Q: What does HSE06 give for cubic gallium(III) nitride (Pm3̄n, #223)?
A: The calculated bandgap energy is 2.80 eV.
When GaN (P63mc) is measured, the band gap is 3.39 eV (300 K).